Computed values

- Ag2 Ba1 Sb2(1 1 0) slab (P4/nmm, no. 129), 7.2 Å film: r²SCAN+SOC specific surface energy 0.60 J/m²